formula; case; theory; remark; favored charge state at EF = EV of monoclinic ZrO₂ [e]; thermodynamically stable charge q with EF at EC of monoclinic ZrO₂ [e]
interstitial O near the monoclinic ZrO₂(001)/amorphous SiO₂ interface; d = 4.1 Å from interface 1 into a-SiO₂, bonding: 2 Si (q = 0), 2 Si (q = -2); TASK; "one site in one model; shallow levels aren't counted; includes a wider rearrangement of the stack; the defect moves or rebonds away from this site; its depth differs with its charge"; 0.00; -2